First-principles data

Compound & System & Theory & Remark & Result \\
\hline
HBr adsorbed on GaN(10-10), with one NH2 on each top Ga and one H on each top N & coverage 1.01 per nm², intact & ωB97M-V//r²SCAN+rVV10 & not checked against measurements; at best metastable, as a reacted form is lower in r2SCAN+rVV10 & adsorption energy, defined as E(adsorbate/surface) − E(surface) − E(free adsorbate) -0.26 eV \\
pyridine adsorbed on Si(100)-(2×1), with one Br on each dimer atom & non-dissociative adsorption, θ = 0.85 nm⁻² & ωB97M-V//r²SCAN+rVV10 & not checked against measurements & adsorption energy, defined as E(adsorbate/surface) − E(surface) − E(free adsorbate) -0.39 eV \\
CHF3/AlN(10-10) adsorption system with a bare substrate & non-dissociative adsorption, θ = 1.08 nm⁻² & ωB97M-V//r²SCAN+rVV10 & not checked against measurements & adsorption energy, defined as E(adsorbate/surface) − E(surface) − E(free adsorbate) -0.83 eV \\
H2O(ads) on C6H6-precovered Mo(110) with a C6H6 areal density of 1.7 × 10^14 cm⁻² & in-plane cell area 1.75 nm² & rev-vdW-DF2 & this method missed its lab check on clean surfaces & energy of adsorption (negative = exothermic) -0.63 eV \\
Ni(tmeda)Cl2 adsorbed on Al/Ni-terminated NiAl(110) precovered with 5.5 C2H5 per nm² & 1.64 nm² cell, tmeda: tetramethylethylenediamine & r²SCAN+rVV10//rev-vdW-DF2 & the same calculation in rev-vdW-DF2 missed its lab check on clean surfaces; the layer has a lower arrangement that the search missed; the search may have missed a lower arrangement of the layer; may be bound too weakly, as this method favours another spin & energy of adsorption (negative = exothermic) -0.74 eV; ΔΔE_ads vs. clean surface (positive = weaker binding) 0.71 eV \\
Ru(acac)3 on the Zn-covered Ru(0001) surface (Zn coverage 15.7 nm⁻²) & 1.59 nm² cell, acac: acetylacetonate & optB88-vdW//rev-vdW-DF2 & the same calculation in rev-vdW-DF2 missed its lab check on clean surfaces & energy of adsorption (negative = exothermic) -0.76 eV \\
H2 on pristine rutile-type TiO2(110) & non-dissociative adsorption, θ = 0.87 nm⁻² & rev-vdW-DF2//r²SCAN+rVV10 & depends on the slab's thickness & adsorption energy, defined as E(adsorbate/surface) − E(surface) − E(free adsorbate) -0.15 eV \\
pyridine adsorbed on the clean Au(111) surface & non-dissociative adsorption, θ = 0.86 nm⁻² & r²SCAN+rVV10 & this method missed its lab check; the real surface's reconstruction is left out & adsorption energy, defined as E(adsorbate/surface) − E(surface) − E(free adsorbate) -0.87 eV \\
CH3C(CH2)NH2 on Al/Cu-terminated θ-CuAl2(101) & - & optB88-vdW//rev-vdW-DF2 & the same calculation in rev-vdW-DF2 missed its lab check & energy of adsorption (negative = exothermic) -0.98 eV; ΔEf (vs. CH4(g), NH3(g), H2(g)) 2.23 eV \\
H2O2 adsorbed on hydroxylated β-Ga2O3(010), with 5.8 terminal OH and 5.8 bridging OH per nm² & coverage 0.73 per nm², intact & RPBE-D3//r²SCAN+rVV10 & not checked against measurements & adsorption energy, defined as E(adsorbate/surface) − E(surface) − E(free adsorbate) -0.89 eV \\
Hf(NMe2)4 adsorbed on bare tetragonal W2N(001), of the β-Mo2N type & non-dissociative adsorption, θ = 0.68 nm⁻² & rev-vdW-DF2 & the same calculation in r2SCAN+rVV10 missed its lab check; the surface is metastable, as it has a lower form & adsorption energy, defined as E(adsorbate/surface) − E(surface) − E(free adsorbate) -4.20 eV \\
atomic N on the H-terminated Ge(111) surface, with every outermost Ge atom capped by one H & surface coverage 0.80 /nm² & RPBE-D3//r²SCAN+rVV10 & not checked against measurements; at best metastable, as a reacted form is lower in r2SCAN+rVV10; a bond of the surface opens & adsorption energy, defined as E(adsorbate/surface) − E(surface) − E(free adsorbate) -2.57 eV; adsorption energy using one-half the total energy of free N2 as the zero 2.49 eV \\
HF adsorbed on Si-terminated tetragonal MoSi2(112) precovered with 9.7 F per nm² & 1.24 nm² cell & rev-vdW-DF2 & this method missed its lab check on clean surfaces; the surface itself rearranges; may include a further rebuilding of the surface & energy of adsorption (negative = exothermic) -0.32 eV; ΔΔE_ads vs. clean surface (positive = weaker binding) -0.06 eV \\
atomic Cl on NiSi2(111), Si termination, precovered by 15.6 Si per nm² & in-plane cell area 1.15 nm² & optB88-vdW//rev-vdW-DF2 & the same calculation in rev-vdW-DF2 missed its lab check on clean surfaces & energy of adsorption (negative = exothermic) -3.42 eV; ΔΔE_ads vs. clean surface (positive = weaker binding) 0.15 eV \\
MgCp2 adsorbed on bare InP(110) & non-dissociative adsorption, θ = 0.68 nm⁻² & ωB97M-V//r²SCAN+rVV10 & the same calculation in r2SCAN+rVV10 missed its lab check; partly dissociated, with a bond stretched by over 18% & adsorption energy, defined as E(adsorbate/surface) − E(surface) − E(free adsorbate) -1.29 eV \\
enolic acetylacetone (acacH) on clean Nb(110) & non-dissociative adsorption, θ = 0.81 nm⁻² & rev-vdW-DF2 & the same calculation in r2SCAN+rVV10 missed its lab check; at best metastable, as a reacted form is lower in r2SCAN+rVV10 & adsorption energy, defined as E(adsorbate/surface) − E(surface) − E(free adsorbate) -2.96 eV \\